Computed values

Formula; Symmetry; Functional; V/N [A^3/atom]
Ti6Sn2O; Fm-3m; r2SCAN+rVV10; 16